Calculated properties

Task: estimate the r²SCAN result for Mg2N2Zn [C2/m].
Answer: percent change of axes for 1 percent of volume (a) 0.61, percent change of axes for 1 percent of volume (b) -0.03 and percent change of axes for 1 percent of volume (c) 0.59